Simulation summary

reaction NiCp(NO)* → Ni(cyclo[CCHCHCHCH])(NO)* + H* on Ni-terminated δ-Ni2Si(100) (axes b < a < c) precovered with 3.8 Cl per nm², surface cell area 1.05 nm²
functional: harmonic transition-state theory on r2SCAN+rVV10//rev-vdW-DF2
remark: the same calculation in rev-vdW-DF2 missed its lab check on clean surfaces' barriers; the layer rearranges into a higher form than its reference, and a lower one may exist; no saddle was found on the path; may be too fast, as any rise to the separated fragments isn't counted
log10 of the reactive sticking probability at 300 °C, assuming no blocking by the layer: 0.0

NH-precovered Mo(110) (10.7 NH per nm²) with adsorbed MoI₄, surface cell area 1.12 nm²
functional: r2SCAN+rVV10//rev-vdW-DF2
remark: the same calculation in rev-vdW-DF2 missed its lab check on clean surfaces; the layer rearranges into a higher form than its reference, and a lower one may exist
E_ads (negative if bound): -2.96 eV

one tin atom incorporated on the silicon sublattice of ScSi at 2.1 Å below the scandium-terminated (010) face, axes c < a < b
functional: rev-vdW-DF2
z(Sn) − z(top atoms of clean surface): -2.14 Å
off-center displacement of Sn: 0.07 Å
distance between Sn and the closest Si atom: 2.70 Å
distance between Sn and the closest Sc atom: 2.80 Å
partial charge on Sn from Bader analysis: -1.15 e
maximum host-atom displacement Δr_max: 0.20 Å

Mg-doped monoclinic Hf₀.₅Zr₀.₅O₂ (P21/c) with Mg on 6.25% of cation sites and charge-compensating vacancies on 3.12% of O sites, film constrained in plane to the (111) net of the polar phase, biaxially strained by 0%, own lowest-energy orientation, alloy modeled by one Hf₁₅Zr₁₅Mg₂O₆₂ SQS
functional: r2SCAN+rVV10
remark: the monoclinic phase is strongly distorted
mean interatomic distance from Mg to its bonded neighbors: 2.089 Å

hydroxylated monoclinic HfO₂(001) surface (7.6 bridging OH/nm²), Zr atom (in C8H26N4Zr; bonded to 4 N, and to 2 O of the surface) of reacted Zr(NMe2)4 (turned into C8H26N4Zr (with H2 from the slab, on O)), at a coverage of 0.95/nm²
functional: HSE06 ΔSCF on r2SCAN+rVV10 geometries
remark: its lab check passed, but had no case like this; its calibration, in a metal, may not carry over; other products may be lower; less sure for a transition metal in a compound
Zr 3d5/2 core ionization energy (relative to the vacuum level of the surface with no adsorbate, calibrated using one experimental peak): 186.50 eV

monoclinic As₂Se₃ (P2₁/c), Cr_As, 4e site, 3-fold Se coordination, ⟨d⟩ = 2.42 Å
functional: HSE06 hybrid DFT
closest chromium–selenium distance, charge state +1: 2.41 Å
off-center displacement of Cr (charge state +1): 0.71 Å
closest chromium–selenium distance, charge state 0: 2.41 Å
off-center displacement of Cr (charge state 0): 0.42 Å
closest chromium–selenium distance, charge state -1: 2.52 Å
off-center displacement of Cr (charge state -1): 0.38 Å

transition state of the gas-phase ligand exchange Pt(acac)2 + Al(CH3)2Cl → Pt(acac)Cl + Al(acac)(CH3)2, singlet path, step 2 of 2; acac: acetylacetonate
functional: ωB97X-D3(BJ)
Pt–O separation for the bond that undergoes scission in the reaction: 2.02 Å
MBO(Pt–O) for the bond broken during the reaction: 0.47
Al–Cl separation for the bond that undergoes scission in the reaction: 2.40 Å
MBO(Al–Cl) for the bond broken during the reaction: 0.55
r_Pt–Cl (bond formed during the reaction): 2.29 Å
bond order (Mayer) of the Pt–Cl bond formed on going from reactants to products: 0.64

the aqueous cleavage of the Ge-Ge bond of Ge(GeH3)(OH)2-GeH3 (a cluster model of germanium) by HF2⁻, no further explicit waters, etchant at 1 mol/L, associative path
functional: r2SCAN-D4/SMD//B3LYP-D4
remark: this method missed its lab check; the change with temperature is unreliable; with so few waters the barrier may be far off; ωB97M-V's barriers for Ge and SiGe are far above those from measured etch rates
log10 of the reaction rate per bond in 1/s from the Eyring equation at 80 °C with 1 M etchant: -2.0

the gas-phase protolysis SiBr2Cl2 + HCl → SiBrCl3 + HBr
functional: transition-state theory with Eckart tunneling on r2SCAN-D4//ωB97X-D3(BJ)
remark: the same calculation in ωB97M-V missed its lab check on rates
log10 rate constant (cm3 molecule-1 s-1, 100 °C, high-P limit): -34.0
log10 rate constant (cm3 molecule-1 s-1, 200 °C, high-P limit): -29.5
log10 rate constant (cm3 molecule-1 s-1, 300 °C, high-P limit): -26.6
log10 rate constant (cm3 molecule-1 s-1, 400 °C, high-P limit): -24.6

AlN (0001) face with adsorbed fluorine (F/top-layer Al atomic ratio = 0.75), surface Al atom (bonded to F and 3 N; 1.7 Å below the adsorbate-free surface's top heavy atom) beside reacted SiH2Cl2 (split into ClH2Si (on Al and F) and Cl (on Al)), at a coverage of 1.00/nm²
functional: HSE06 ΔSCF on r2SCAN+rVV10 geometries
remark: its lab check passed, but had no case like this; the slab has an unscreened polarization field; the slab's own field lowers the top's lines by roughly 0.55 eV against the substrate's; its calibration, in a metal, may not carry over; other products may be lower
Al 2p3/2 core ionization energy (relative to the vacuum level of the surface with no adsorbate, calibrated using one experimental peak): 79.75 eV

zircon-type HfSiO₄, Si_Hf–Y_Hf complex, charge -2, spin 1/2, about C1 symmetry, nucleus: O with 2 Si at 1.65 to 1.75 Å and 1 Hf at 2.31 Å, 1.75 Å from the atom with the most spin
functional: HSE06 hybrid DFT
a_iso(¹⁷O): -73.6 MHz
anisotropic ¹⁷O hyperfine coupling constant b (A∥ = a + 2b): -7.36 MHz
¹⁷O CQ: -4.89 MHz
asymmetry parameter of the electric-field-gradient (EFG) tensor: 0.67
net unpaired spin inside the atomic Voronoi polyhedron: 0.047 electrons
atomic s spin population ρs (PAW sphere): 0.008 electrons

dissociation of adsorbed CH₃CH₂I into CH₂CH₂I* and H* on Ru(0001) bearing 1.3 hexafluoroacetylacetonate per nm², 1.59 nm² cell, hfac: hexafluoroacetylacetonate
functional: optB88-vdW//rev-vdW-DF2
remark: the same calculation in rev-vdW-DF2 missed its lab check on clean surfaces' barriers; a reactant or product has no intact minimum; the clean surface's cell may differ in width; the clean surface's value is doubtful; further bonds break past the saddle
ETS(covered) − ETS(clean), both relative to the gas phase: -0.22 eV

Ga-Zn-O in the amorphous phase (Ga:Zn at. ratio 1:2), Zn atom (bonded to 3 O; to 4 O without the defect; 3.34 Å from the defect) at an O vacancy holding one H (charge +1; as H on metal; the missing O was bonded to 1 Ga and 3 Zn; nearest metals Zn at 1.7 Å, Zn at 2.3 Å, Zn at 2.5 Å, Zn at 2.6 Å and Ga at 3.3 Å)
functional: r2SCAN meta-GGA
remark: not checked against measurements; a learned potential made the glass; includes a lasting rearrangement of the glass; without the cell's charged background, about 0.2 eV higher per unit of positive charge; with the core hole its sign may differ
Zn 1s BE shift (initial state only) vs. mean Zn BE of the defect-free film: 0.25 eV
initial-state Zn 1s core-level binding energy shift relative to the same atom in the defect-free structure: 0.79 eV

CoSi (P2₁3), Brᵢ, 1 bar Br₂ atmosphere, in the absence of compound formation
functional: r2SCAN meta-GGA
remark: not checked against measurements; the small cell strains the interstitial, raising its energy
log10 of the bromine solubility (atoms per host atom) at 100 °C: -155.5
log10 of the bromine solubility (atoms per host atom) at 400 °C: -88.3
log10 of the bromine solubility (atoms per host atom) at 800 °C: -57.2

In-Ga-O in the amorphous phase (In:Ga at. ratio 1:5), O atom (bonded to 3 Ga at 1.85 to 1.93 Å), defect-free, melt-quenched sample 4
functional: LAK on r2SCAN geometries
remark: such values missed their lab check; a learned potential made the glass
C_Q (e²qQ/h) of ¹⁷O: 6.53 MHz

post-reaction complex for the gas-phase ligand metathesis InH₂(CH₃) + AlH₃ → InH₃ + AlH₂(CH₃), singlet state
functional: ωB97X-D3(BJ)
In–C separation for the bond that undergoes scission in the reaction: 4.02 Å
MBO(In–C) for the bond broken during the reaction: 0.00
Al–H separation for the bond that undergoes scission in the reaction: 3.74 Å
MBO(Al–H) for the bond broken during the reaction: 0.00
r_In–H (bond formed during the reaction): 1.70 Å
bond order (Mayer) of the In–H bond formed on going from reactants to products: 0.96